Mo at the coincidence interface of W(001) with TiN(001) (one solute atom per 0.80 nm², matched at 8:9 surface cells, rotated by 45°, TiN strained by -0.2% and -0.2%) was studied in r²SCAN (remark: not checked against measurements; an idealized interface, with no sites tried inside the TiN), where its segregation energy at the most stable site, relative to a substitutional site in bulk W (negative = favorable segregation) equals -0.41 eV.
Ru solute atom in the [001]-tilt Σ5 (210) symmetric grain boundary of bcc W (W substitutional site, 0.3 Å off the boundary plane, 1 solute/0.90 nm²) was studied in r²SCAN (remark: this method missed its lab check), where its solute binding energy relative to a substitutional site in bulk W, negative if bound equals -1.47 eV.